Computed values

[PBEsol on HSE06 geometries] GaN (gallium nitride), Ge_{Ga}-Mn_{Ga} complex, charge 0, spin 5/2, about C1 symmetry, nucleus: Ga with 4 N at 1.91 to 1.96 Å, 3.17 Å from the atom with the most spin: ⁶⁹Ga quadrupole coupling constant = -10.5 MHz, N↑ − N↓ in the atom's Voronoi cell = 0.015 electrons